{"formula": "Aurivillius-phase strontium bismuth tantalum oxide", "sg": "Cmc2_1", "case": "Al_Sr", "xc": "HSE06", "distance between Al and its nearest neighbor O in the +1 charge state [Å]": 1.85, "Δr(Al) from the lattice site, q = +1 [Å]": 1.21}